{"compound": "Co3Si", "space_group": "Fm-3m", "method": "HISS", "magnetization M [Bohr magnetons per atom]": 1.21}
{"compound": "CrSeTe", "space_group": "P3m1", "method": "DFT-LDA", "magnetization M [Bohr magnetons per atom]": 0.78}